DFT results

Calculations on HfZn2Al(112) in P4/mmm, #123 with DFT (PBEsol) yield a surface energy of 2.03 J/m2.
With r2SCAN meta-GGA, we obtain for Ti5GeN4 in P63/mmc a formation energy of -1.68 eV/atom.